Q: What does transition-state theory on r²SCAN+rVV10 (no better than guessing on published processes) give for the initial uptake of MoCl5 after the inhibitor butanoic acid (100 Pa; a layer with a one-molecule gap in each cell wherever it stays) on clean W(110) vs. a-Si₃N₄, σ(NH₂) = 4.3 nm⁻², σ(NH) = 4.3 nm⁻² (precursor pressure at the surface 10 Pa) (remark: this method missed its lab check on sticking probabilities; first steps on ideal surfaces, not a film's selectivity; one patch of a glass that a learned potential made; the slab has a lower form; this approach missed its lab check on selectivity; uptake on Si3N4 is rough; uptake on W(110) is rough)?
A: The log10 of the uptake rate on W(110) over that on Si3N4 (250 °C) is 9.9 and the log10 of the uptake rate on W(110) over that on Si3N4 (400 °C) is 8.8.